Computed values

CuZr2 (C2/m, #12) | PET-MAD-S 1.6 (machine-learned potential) (remark: without LO-TO splitting) | maximum zone-center phonon frequency (no LO-TO splitting): 228 cm⁻¹
CsLiZrF6 (P312, #149) | DFT-PBEsol (remark: without LO-TO splitting) | maximum zone-center phonon frequency (no LO-TO splitting): 568 cm⁻¹